Calculated properties

Formula	Case	Functional	Remark	Result
α-cristobalite SiO2(101) with 4.9 single silanols per nm²	reaction O-SiMe2(OMe)* + H2O → O-SiMe2(OH)* + MeOH (co-reactant's ligand exchange; following O-H* + SiMe2(OMe)2 → O-SiMe2(OMe)* + MeOH; the grafted Si is bonded to one O of the surface), 1.63 nm² cell	RPBE//r2SCAN+rVV10	not checked against measurements	reactant adsorption energy (negative if bound) -0.42 eV; final-state energy with the by-product desorbed, referenced to the isolated reactants -0.10 eV; energy of the adsorbed products relative to the separated reactants, prior to desorption -0.42 eV; desorption energy of the gas-phase product 0.32 eV
α-Al<sub>2</sub>O<sub>3</sub>(0001) bearing 15.3 bridging OH per nm² (hydroxylated)	reaction O-InMe2* + H2O → O-InMe(OH)* + CH4 (co-reactant's ligand exchange; following O-H* + InMe3 → O-InMe2* + CH4; the grafted In is bonded to one O and one OH of the surface), 1.37 nm² cell	HSE06-D3(BJ)//r2SCAN+rVV10	not checked against measurements	reactant adsorption energy (negative if bound) -0.68 eV; final-state energy with the by-product desorbed, referenced to the isolated reactants -0.66 eV; reaction energy ΔE at the best site sampled, with reactants and products at infinite separation -1.03 eV; energy of the adsorbed products relative to the separated reactants, prior to desorption -0.88 eV; desorption energy of the gas-phase product 0.22 eV
Si<sub>0.5</sub>Ge<sub>0.5</sub>(100) with OH on the Si end and H on the Ge end of every dimer, alternating sides along the dimer row	reaction O-H* + AlMe3 → O-AlMe2* + CH4 (first ligand exchange), 1.22 nm² cell	rev-vdW-DF2//r2SCAN+rVV10	not checked against measurements; one random arrangement of the alloy	adsorption energy before reaction (negative if bound) -1.23 eV; energy change on going from the separated reactants to the separated products -2.07 eV; ΔE<sub>rxn</sub> from the separated reactants to the adsorbed products, prior to desorption -2.18 eV; desorption energy of the gaseous product 0.11 eV
β-Si<sub>3</sub>N<sub>4</sub>(0001) surface with 6.0 NH<sub>2</sub> groups and 6.0 NH groups per nm²	etch step (*N)2(*NH)HfF + HF(g) → (*N)2HfF2···*NH2 (HF adding across the Hf-N back bond (to *NH); Hf in place of the reacting Si atom; the site also has a dative bond to *NH), 1.50 nm² cell	RPBE//r2SCAN+rVV10	not checked against measurements	reactant adsorption energy (negative if bound) -0.42 eV; E<sub>rxn</sub> (product minus isolated reactants) -1.02 eV
Si(100)-(2×1), with one H on each dimer atom	reaction Si-H* + Ta(NMe2)5 → Si-NMe2* + TaH(NMe2)4 (ligand's swap with surface hydrogen), 1.18 nm² cell	rev-vdW-DF2//r2SCAN+rVV10	not checked against measurements	reactant adsorption energy (negative if bound) -0.80 eV; final-state energy with the by-product desorbed, referenced to the isolated reactants 0.06 eV; energy of the adsorbed products relative to the separated reactants, prior to desorption 0.11 eV; desorption energy of the gas-phase product -0.05 eV
clean In<sub>0.5</sub>Ga<sub>0.5</sub>As(110) surface	etch step *GaBr + HBr(g) → *GaBr-Br + H (on 1 As), where Br is shared with Ga (HBr splitting its H-Br bond; once the site has reacted with 1 HBr), 1.46 nm² cell	RPBE//r2SCAN+rVV10	not checked against measurements; the alloy is an ordered stand-in	reactant adsorption energy (negative if bound) -0.14 eV; E<sub>rxn</sub> (product minus isolated reactants) -0.29 eV
clean MgO(100)	reaction ZnEt2 → ZnEt* + Et* (dissociative adsorption), 1.41 nm² cell	HSE06-D3(BJ)//r2SCAN+rVV10	not checked against measurements	adsorption energy before reaction (negative if bound) -1.18 eV
adsorbate-free GaAs(111)A in its (2×2) phase	reaction Zn(C2H5)2(g) → ZnC2H5* + C2H5* (dissociative adsorption; ZnC2H5 goes to the As atom and C2H5 to the Ga atom) at two bonded surface atoms (bare Ga and bare As), 1.66 nm² cell	r2SCAN+rVV10	not checked against measurements	adsorption energy before reaction (negative if bound) -0.64 eV; energy change on going from the separated reactants to the product -2.00 eV
HfO<sub>2</sub>(001) (monoclinic phase, bare surface)	etch step CF3I(g) → CF3 (on 1 O) + I (on 2 Hf), with the surface's O-Hf and Hf-O formed, and O-Hf and Hf-O parted (CF3I breaking its C-I bond), 1.06 nm² cell	r2SCAN+rVV10	not checked against measurements; the surface is metastable, as it has a lower form	adsorption energy before reaction (negative if bound) -0.79 eV; energy change from the separated reactants to the product -3.17 eV
H/Ge(100)-(2×1) with H-Ge-Ge-H dimers	etch step (*Ge)2Ge(OH)2 + HF(g) → (*Ge)GeF(OH)2 + *GeH (HF breaking the Ge-Ge back bond; once the site has reacted with 1 H2O), 1.28 nm² cell	HSE06-D3(BJ)//r2SCAN+rVV10	not checked against measurements	reactant adsorption energy (negative if bound) -0.53 eV; E<sub>rxn</sub> (product minus isolated reactants) 0.00 eV
bare diamond(100)(2×1) in the symmetric-dimer configuration	etch step XeF2(g) → F (on 1 C) + XeF (on 1 C) (XeF2 breaking its Xe-F bond), 1.01 nm² cell	rev-vdW-DF2//r2SCAN+rVV10	not checked against measurements; its electronic state is in doubt; r2SCAN+rVV10's magnetism here may be an artefact	reactant adsorption energy (negative if bound) -0.32 eV; E<sub>rxn</sub> (product minus isolated reactants) -2.23 eV
H/InN(0001), with the reaction site excluded from the H coverage	reaction H2(g) + Cl* → H* + HCl(g) (exchange with a surface group; the molecule's H atom bonds to the surface group's Cl atom, and the rest of the molecule stays on the surface) at a surface In atom, H on three top atoms in four, a neighbouring In bears H, 1.30 nm² cell	HSE06-D3(BJ)//r2SCAN+rVV10	not checked against measurements	adsorption energy before reaction (negative if bound) -0.21 eV; energy change on going from the separated reactants to the separated products 1.35 eV
MgCl2(10-14)	ligand transfer Cl* + Zn(C2H5)2 → C2H5* + ZnCl(C2H5), which hands C2H5 to a top Mg atom (originally bonded to 5 Cl), 1.56 nm² cell	HSE06-D3(BJ)//r2SCAN+rVV10	not checked against measurements	adsorption energy before reaction (negative if bound) -0.75 eV; ΔE<sub>rxn</sub> (separated reactants → adsorbed products, before desorption) 0.42 eV; energy change of reaction at infinite separation of reactants and products, using the lowest-energy form of the surface found 1.01 eV
α-AlF3(01-12) at its fivefold site	ligand transfer F* + SiBr4 → Br* + SiFBr3, which hands Br to a top Al atom (originally bonded to 5 F), 1.92 nm² cell	r2SCAN+rVV10	not checked against measurements	adsorption energy before reaction (negative if bound) -0.75 eV; ΔE<sub>rxn</sub> (separated reactants → adsorbed products, before desorption) -0.52 eV
ScF3(100) at its fivefold site	ligand transfer F* + In(CH3)3 → CH3* + InF(CH3)2, which hands CH3 to a top Sc atom (originally bonded to 5 F), 1.62 nm² cell	HSE06-D3(BJ)//r2SCAN+rVV10	not checked against measurements	adsorption energy before reaction (negative if bound) -1.48 eV; energy change of reaction at infinite separation of reactants and products, using the lowest-energy form of the surface found 1.71 eV
clean zb ZnS(110) slab	etch step CH3Cl(g) → CH3 (on 1 S) + Cl (on 1 Zn) (CH3Cl breaking its C-Cl bond), 1.22 nm² cell	RPBE//r2SCAN+rVV10	not checked against measurements	adsorption energy before reaction (negative if bound) 0.05 eV; energy change from the separated reactants to the product 0.10 eV
adsorbate-free GaN(10-10)	reaction NH2N(CH3)2(g) → NH2* + N(CH3)2* (dissociative adsorption; NH2 goes to the N atom and N(CH3)2 to the Ga atom) at two top atoms that face each other across a trough (bare Ga and bare N), 1.32 nm² cell	HSE06-D3(BJ)//r2SCAN+rVV10	not checked against measurements	adsorption energy before reaction (negative if bound) -2.29 eV; energy change on going from the separated reactants to the product -1.61 eV
otherwise bare AlN(10-10) surface	reaction NH3(g) + Cl* → NH2* + HCl(g) (exchange with a surface group; the molecule's H atom bonds to the surface group's Cl atom, and the rest of the molecule stays on the surface) at a surface Al atom, a neighbouring N bears H, 1.23 nm² cell	rev-vdW-DF2//r2SCAN+rVV10	not checked against measurements	reactant adsorption energy (negative if bound) -2.07 eV; final-state energy with the by-product desorbed, referenced to the isolated reactants 1.30 eV; energy of the adsorbed products relative to the separated reactants, prior to desorption 0.55 eV; desorption energy of the gas-phase product 0.76 eV
Ti(0001) surface, no adsorbates or surface termination groups	reaction WCl5 → WCl4* + Cl* (dissociative adsorption), 1.19 nm² cell	r2SCAN+rVV10	not checked against measurements; may bind too weakly, as it quenches the slab's magnetism in r2SCAN+rVV10; r2SCAN+rVV10's magnetism here may be an artefact	adsorption energy before reaction (negative if bound) -8.02 eV
bare monoclinic WO3(001)	etch step F2(g) → F (on 1 O) + F (on 1 W) (F2 breaking its F-F bond), 1.08 nm² cell	ωB97M-V//r2SCAN+rVV10	not checked against measurements	adsorption energy before reaction (negative if bound) -0.19 eV; energy change from the separated reactants to the product -1.30 eV
clean InP(110) surface	etch step *PH + HCl(g) → Cl (on 1 In) + *PH-H (HCl splitting its H-Cl bond; once the site has reacted with 1 HCl), 1.47 nm² cell	rev-vdW-DF2//r2SCAN+rVV10	not checked against measurements	reactant adsorption energy (negative if bound) -0.80 eV; E<sub>rxn</sub> (product minus isolated reactants) -0.49 eV
β-ZrF4(100)	ligand transfer F* + Zn(CH3)2 → CH3* + ZnF(CH3), which hands CH3 to a top Zr atom (originally bonded to 6 F), 1.54 nm² cell	ωB97M-V//r2SCAN+rVV10	not checked against measurements	adsorption energy before reaction (negative if bound) -0.61 eV; energy change of reaction, separated reactants to products after desorption 1.25 eV; ΔE<sub>rxn</sub> (separated reactants → adsorbed products, before desorption) -0.69 eV; product desorption energy 1.93 eV
OH-terminated β-Ga<sub>2</sub>O<sub>3</sub>(010) with 5.8 terminal OH/nm² plus 5.8 bridging OH/nm²	reaction O-GaMe2* + H2O2 → O-GaMe(OMe)* + H2O (oxidant's insertion; following O-H* + GaMe3 → O-GaMe2* + CH4; the grafted Ga is bonded to one O and one OH of the surface), 1.37 nm² cell	ωB97M-V//r2SCAN+rVV10	not checked against measurements	adsorption energy before reaction (negative if bound) -1.00 eV; energy change on going from the separated reactants to the separated products -4.14 eV; overall reaction energy at the best site found, separated reactants to separated products -4.24 eV; ΔE<sub>rxn</sub> from the separated reactants to the adsorbed products, prior to desorption -4.94 eV; desorption energy of the gaseous product 0.80 eV
adsorbate-free InSb(110)	reaction AsH3(g) → AsH2* + H* (dissociative adsorption; AsH2 goes to the In atom and H to the Sb atom) at two bonded surface atoms (bare In and bare Sb), 1.80 nm² cell	r2SCAN+rVV10	not checked against measurements	adsorption energy before reaction (negative if bound) -0.55 eV; energy change on going from the separated reactants to the product -0.16 eV; reaction energy relative to the separated reactants, product at the best site found -0.46 eV